Calculated properties

gaseous Cr(C6H6)(CO)3⁺, doublet, cation of: (benzene)tricarbonylchromium; ωB97X-D3(BJ); Hirshfeld charge on the Cr atom 0.33 e; Hirshfeld charge on the benzene ligand 0.51 e; least positive Hirshfeld charge on one carbonyl ligand 0.04 e; most positive Hirshfeld charge on one carbonyl ligand 0.06 e; Hirshfeld spin population on the Cr atom 0.82; Hirshfeld spin population on the benzene ligand 0.06
gaseous Cr(CO)5(OH2), name: aquapentacarbonylchromium; ωB97X-D3(BJ); Hirshfeld charge on the Cr atom 0.20 e; least positive Hirshfeld charge on one carbonyl ligand -0.13 e; most positive Hirshfeld charge on one carbonyl ligand -0.05 e; Hirshfeld charge on the aqua ligand 0.19 e
gaseous CrO2(OiPr)2⁺, doublet, cation of: diisopropoxodioxochromium; ωB97X-D3(BJ) (remark: the ion is at best metastable); Hirshfeld charge on the Cr atom 0.82 e; Hirshfeld charge on each lone O on the central Cr -0.22 e; least positive Hirshfeld charge on one isopropoxo ligand 0.14 e; most positive Hirshfeld charge on one isopropoxo ligand 0.48 e; Hirshfeld spin population on the Cr atom -0.08; Hirshfeld spin population on each lone O on the central Cr 0.06